Calculated properties

Within r²SCAN, Co2Fe5Ni5 [C2/m] is found to have an average nearest-neighbor distance at the 12-coordinate Fe site of 2.515 Å.

Within GGA-PBEsol, Fe2Pt2Ni7 [C2/m] is found to have an average nearest-neighbor distance at the 12-coordinate Fe site of 2.490 Å.